r2SCAN meta-GGA run on MgBeSe2 (I-42d) finished: hole effective mass m_h* harmonically averaged over directions = 0.568 m_0
r2SCAN meta-GGA run on ZnAlAsO (Pca2_1) finished: hole effective mass m_h* harmonically averaged over directions = 0.666 m_0
GGA-PBEsol run on Na2TiWN4 (I-4) (remark: doubtful) finished: hole effective mass m_h* harmonically averaged over directions = 1.290 m_0
AM05 run on RbCd2BO3BrCl (R3) finished: hole effective mass m_h* harmonically averaged over directions = 2.124 m_0, Voigt–Reuss–Hill shear modulus = 8.73 GPa, isotropic Young's modulus in the Voigt–Reuss–Hill (VRH) scheme = 23.25 GPa, highest zone-center phonon frequency of the computed cell = 1237 cm⁻¹, Poisson's ratio ν_H in the Hill approximation = 0.332, longitudinal sound velocity v_l (polycrystalline) = 3.222 km/s
OFR2 run on SrSnSeTe (Pmm2) finished: hole effective mass m_h* harmonically averaged over directions = 0.121 m_0
TASK run on CsRbCa2P2 (P4mm) finished: hole effective mass m_h* harmonically averaged over directions = 1.139 m_0
GGA-PBEsol run on Cs2SrMnBr6 (P-3m1) (remark: doubtful) finished: hole effective mass m_h* harmonically averaged over directions = 2.496 m_0
rMGGAC run on BeHgS2 (P-4m2) finished: hole effective mass m_h* harmonically averaged over directions = 0.436 m_0
GGA-PBEsol run on NaKAuAs (Ama2) finished: hole effective mass m_h* harmonically averaged over directions = 0.639 m_0, Voigt–Reuss–Hill shear modulus = 7.49 GPa, isotropic Young's modulus in the Voigt–Reuss–Hill (VRH) scheme = 20.52 GPa, Poisson's ratio ν_H in the Hill approximation = 0.370, longitudinal sound velocity v_l (polycrystalline) = 2.600 km/s
GGA-PBEsol run on MgCdZn2O4 (Amm2) finished: hole effective mass m_h* harmonically averaged over directions = 0.484 m_0, Voigt–Reuss–Hill shear modulus = 27.36 GPa, isotropic Young's modulus in the Voigt–Reuss–Hill (VRH) scheme = 75.98 GPa, Poisson's ratio ν_H in the Hill approximation = 0.389, longitudinal sound velocity v_l (polycrystalline) = 5.403 km/s
HSE06 hybrid DFT run on Ba3SrAsSbBr2 (Pm) (remark: doubtful) finished: hole effective mass m_h* harmonically averaged over directions = 0.724 m_0
r2SCAN+D3(BJ) run on ordered Zr0.25Ti0.75S2 (R-3m) finished: hole effective mass m_h* harmonically averaged over directions = 0.263 m_0
r2SCAN+D4 run on ordered Cs0.5Na0.5I (P4/nmm) finished: hole effective mass m_h* harmonically averaged over directions = 0.934 m_0
r2SCAN+D3(BJ) run on Li2TeSeO6F2 (Cm) (remark: doubtful) finished: hole effective mass m_h* harmonically averaged over directions = 6.130 m_0
HISS run on LiCdAlTe3 (Cm) (remark: doubtful) finished: hole effective mass m_h* harmonically averaged over directions = 0.440 m_0
r2SCAN meta-GGA run on InB3N3P (R3m) finished: hole effective mass m_h* harmonically averaged over directions = 0.364 m_0
GGA-PBEsol run on LiCaScF6 (P3) (remark: doubtful) finished: hole effective mass m_h* harmonically averaged over directions = 4.227 m_0
GGA-PBEsol run on SrMgNI (P-6m2) finished: hole effective mass m_h* harmonically averaged over directions = 0.447 m_0, Voigt–Reuss–Hill shear modulus = 23.78 GPa, isotropic Young's modulus in the Voigt–Reuss–Hill (VRH) scheme = 62.57 GPa, elastic constant C11 = 101.0 GPa, elastic constant C12 = 48.64 GPa
r2SCAN meta-GGA run on YGa4BN6 (P3m1) finished: hole effective mass m_h* harmonically averaged over directions = 1.143 m_0
GGA-PBEsol run on Ba3Ga4O9 (R-3m) (remark: doubtful) finished: hole effective mass m_h* harmonically averaged over directions = 1.482 m_0
r2SCAN+D3(BJ) run on NaBaLaI6 (P3) (remark: doubtful) finished: hole effective mass m_h* harmonically averaged over directions = 1.578 m_0
rMGGAC run on Li2YSbTe3Se (Pm) finished: hole effective mass m_h* harmonically averaged over directions = 0.345 m_0
DFT-LDA run on Sb2O2S (P2_1/m) finished: hole effective mass m_h* harmonically averaged over directions = 1.972 m_0
PBEsol+D3(BJ) run on Rb4H2O2BrCl (Pm) (remark: doubtful) finished: hole effective mass m_h* harmonically averaged over directions = 3.233 m_0
DFT-LDA run on Mg2HfZrN4 (P2/m) finished: hole effective mass m_h* harmonically averaged over directions = 0.471 m_0
r2SCAN meta-GGA run on AgGa2AsSe2 (I-4m2) finished: hole effective mass m_h* harmonically averaged over directions = 0.132 m_0
GGA-PBEsol run on LaAlSeS (Pm) (remark: doubtful) finished: hole effective mass m_h* harmonically averaged over directions = 0.849 m_0
DFT-LDA run on SbInO3 (Pnma) finished: hole effective mass m_h* harmonically averaged over directions = 1.517 m_0
LDA (VWN) run on ScInAlN3 (P3m1) (remark: doubtful) finished: hole effective mass m_h* harmonically averaged over directions = 0.703 m_0
r2SCAN meta-GGA run on BaSr2Al4O9 (R-3m) (remark: doubtful) finished: hole effective mass m_h* harmonically averaged over directions = 1.095 m_0
r2SCAN meta-GGA run on Mg2SnGeO6 (R3) finished: hole effective mass m_h* harmonically averaged over directions = 1.869 m_0, Voigt–Reuss–Hill shear modulus = 96.14 GPa, isotropic Young's modulus in the Voigt–Reuss–Hill (VRH) scheme = 243.4 GPa, highest zone-center phonon frequency of the computed cell = 675.0 cm⁻¹, mixing energy relative to MgGeO3 and MgSnO3 in the R-3 structure = 12.34 meV atom⁻¹, Poisson's ratio ν_H in the Hill approximation = 0.266
r2SCAN+SOC run on RbGeH2 (C2) finished: hole effective mass m_h* harmonically averaged over directions = 1.904 m_0